double perovskite AgAsCl6Cs2, keeping the Cs2AgSbCl6 lattice
functional: evGW0@r2SCAN
calculated band gap: 2.75 eV

LaPdIn2Si (I4mm)
functional: PET-OMat-S (machine-learned potential)
remark: without LO-TO splitting
highest optical phonon frequency at Γ: 336 1/cm